Compound; Symmetry; System; Method; Remark; log10 of the sulfur solubility (atoms per host atom) at 100 °C; log10 of the sulfur solubility (atoms per host atom) at 400 °C; log10 of the sulfur solubility (atoms per host atom) at 800 °C
TaSi2; P6_222, no. 180; sulfur interstitial (S_i), kick-out configuration with S on the Si site, in equilibrium with 1 bar H2S and 1 bar H2, provided no compound precipitates; DFT-r2SCAN; not checked against measurements; -75.6; -43.0; -27.7